DFT results

Crystal, Symmetry, System, Method, Remark, Result
near-interfacial nitrogen vacancy in the SiO2/GaN(1-100) system, -, "3.3-Å depth into GaN relative to interface 1, bonded to 4 Ga atoms", HSE, one site in one model; this method missed its lab check, mass-weighted distortion ΔQ (+3/+1) 7.9 amu^½ Å
aqueous oxidation of the Si-H bond of Si-H on the dimer of a nine-atom cage cut from Si(100) and capped with H (a cluster model of silicon) by peracetic acid, -, "etchant conc. 1 M, single-step oxidation, 3 added explicit H₂O", r2SCAN-D4/SMD//B3LYP-D4, this method missed its lab check, "activation Gibbs energy ΔG‡ with respect to separated reactants, Si–O and H–O bonds forming, Si–H and O–O bonds breaking, H transfer, 25 °C 86.0 kJ mol⁻¹"
(0001) LaF3, -, "reaction La* + F* + NH3(g) → La(NH2)* + HF(g) at a top La atom (originally bonded to 9 F), 1.33 nm² surface cell", HSE06-D3(BJ)//r2SCAN+rVV10, not checked against measurements, energy of reaction for ligand uptake 1.42 eV
amorphous indium-zinc oxide (1:3 In:Zn), -, "O atom (bonded to 1 In and 3 Zn; 2.92 Å from the defect) at interstitial H (charge +1; as a hydroxyl; nearest metals Zn at 2.2 Å, Zn at 2.3 Å, Zn at 2.5 Å, Zn at 2.7 Å and Zn at 2.7 Å)", HSE06 on r2SCAN geometries, such values missed their lab check; a learned potential made the glass, NQCC C_Q for ¹⁷O -1.58 MHz
Ti2N, P42/mnm, "La migration by the vacancy mechanism, on Ti's site, paired with a vacancy of Ti, rich limits set by the pure elements or spontaneous vacancies, ignoring other compounds", PBEsol on r2SCAN geometries, the same calculation in r2SCAN missed its lab check; diffusion in real samples may be far faster, "activation energy of diffusion with equilibrium vacancies, Ti-rich 5.72 eV; activation energy of diffusion with equilibrium vacancies, N-rich 3.51 eV"
the reaction Me-amd* + NH3* → HMe-amd* + NH2* on Co(0001), -, "HMe-amd: N,N'-dimethylacetamidine, Me-amd: N,N'-dimethylacetamidinate", harmonic transition-state theory on RPBE//rev-vdW-DF2, -, "log10 k_fwd (s⁻¹ per site, unit coverages) at 200 °C -0.3; log10 k_fwd (s⁻¹ per site, unit coverages) at 300 °C 1.7; log10 k_fwd (s⁻¹ per site, unit coverages) at 400 °C 3.1; log10(k_rev/s⁻¹) at 300 °C, per site at unit coverages 9.2"
"Ge(111), with one H on each top Ge atom", -, "etch step (*Ge)SiHCl2 + H(g) → *Ge• + SiH2Cl2(g) (H• breaking the last Si-Ge back bond, from the Si side), 1.25 nm² cell", RPBE//r2SCAN+rVV10, r2SCAN+rVV10 missed its lab check on barriers; any barrier to the etchant's arrival is left out; its electronic state is in doubt; semilocal DFT tends to lower or remove radicals' barriers; the saddle covers only a later part of the step, "barrier height measured from the initial state of the reaction path 0.09 eV; transition-state energy relative to the separated reactants -0.89 eV; maximum energy climb along the path through desorption, from any state to a later one 0.09 eV"
SiHN(CH3)2(ads) → N(CH3)2(ads) + SiH(ads) on mixed-terminated (Co/Si) CoSi2(110), -, -, harmonic transition-state theory on RPBE//rev-vdW-DF2, -, "log10 of the rate constant of the forward reaction in s⁻¹ at 200 °C 4.6; log10 of the rate constant of the forward reaction in s⁻¹ at 300 °C 5.9; log10 of the rate constant of the forward reaction in s⁻¹ at 400 °C 6.8; log10(k_rev/s⁻¹) at 300 °C, per site at unit coverages 4.5"
rutile TiO2, P42/mnm, "Ni on Ti's site, charge +1, spin 1/2, about C1 symmetry, nucleus: O with 1 Ni at 1.85 Å and 2 Ti at 1.93 to 2.00 Å, 3.71 Å from the atom with the most spin", HSE, this charge is never the stable one; the ground state is unsure, ¹⁷O HFC principal value Aii (lowest in magnitude) 0.74 MHz; ¹⁷O A-tensor eigenvalue of intermediate magnitude 3.19 MHz; largest-magnitude principal value of the ¹⁷O hyperfine tensor 11.2 MHz; core correction A1c to the ¹⁷O Fermi-contact hyperfine coupling -1.72 MHz
"fluorinated β-Ga2O3(010), with 11.6 F per nm²", -, "ligand transfer F* + SiCl2(CH3)2 → Cl* + SiFCl(CH3)2, which hands Cl to a top Ga atom (originally bonded to 3 F and 2 O), 1.37 nm² cell", HSE06-D3(BJ)//r2SCAN+rVV10, "not checked against measurements; the surface is metastable, as it has a lower form", "most strongly bound state energy found, relative to the isolated reactants -1.91 eV"
gaseous Ti(SiMe3)(OMe)3, -, name: trimethoxo(trimethylsilyl)titanium, ωB97M-V without VV10//ωB97X-D3(BJ), -, μ 1.01 D
tetragonal strontium titanate, -, "Au replacing Ti (Au_Ti), N↑ − N↓ equivalent to 0 μB at q = +1 and 1 μB at q = 0", HISS, one charge is never the lowest (negative U); depends on the cell's size; may include a distortion of the host itself, total mass-weighted distortion ΔQ (+1/0) 2.71 amu^½ Å; largest shift in atomic position between the relaxed +1 and 0 charge states 0.24 Å
zinc-blende CdTe, F-43m, "vacancy of Cd next to a vacancy of Te, charge 0, atom: Cd with 3 Te at 2.76 to 2.78 Å, 3.5 Å from the defect", r²SCAN, -, ground-state q_Bader(Cd) 0.57 e; Bader charge difference Δq of Cd (defective minus pristine crystal) -0.03 e
encounter complex in the gas-phase protolytic reaction of Ta(OH)2Cl3 with H2O yielding Ta(OH)3Cl2 and HCl, -, 2S+1 = 1, PBE0-D3(BJ)//ωB97X-D3(BJ), not checked against measurements, enthalpy relative to the separated reactants at 298 K -69.6 kJ mol⁻¹
InGaZnO4, P2/m, "N on O's site next to a vacancy of In, Ga and Zn ordered in rows, charge +1, spin 1/2, on the In site with 6 O at a mean 2.19 Å and the O site with 1 Ga and 3 In at a mean 2.15 Å, about C1 symmetry, nucleus: O with 1 N at 1.38 Å, 1 Ga at 2.11 Å and 2 In at 2.42 to 2.44 Å, 1.38 Å from the atom with the most spin", HSE, -, site-projected net spin of p character (PAW sphere) 0.072 electrons
a-HfO2 with OH coverage of 6.7 nm⁻², -, "N atom (in C9H17N2Zr; bonded to 2 C and Zr, and to Hf of the surface) of the adsorbed product of the step O-H* + ZrCp(NMe2)3 → O-Zr(C5H5)(NMe2)2* + HNMe2, adsorption density 0.84 nm⁻²", r2SCAN ΔSCF on r2SCAN+rVV10 geometries, "its lab check passed, but had no case like this; one small patch, and a learned potential made the glass; the product may have lower forms", BE(N 1s) relative to E_vac of the surface prior to adsorption (single-line experimental calibration) 402.29 eV